At the RPBE on rescaled r²SCAN geometries level, carbon at an interstitial site (C_{i}) in hafnium mononitride [Fm-3m, #225] (C takes a site of N and pushes that atom out, under 1 bar each of CH4 and H2, if no compound forms) (remark: not checked against measurements) shows a log₁₀ ceq (dissolved C atoms per host atom, T = 100 °C) of -60.9, a log₁₀ ceq (dissolved C atoms per host atom, T = 400 °C) of -31.1 and a log₁₀ ceq (dissolved C atoms per host atom, T = 800 °C) of -17.0.